{"compound": "SrZn₅", "space_group": "P6/mmm, no. 191", "method": "DFT-PBEsol", "remark": "without LO-TO splitting", "highest-frequency Γ mode without LO–TO splitting [cm^-1]": 217}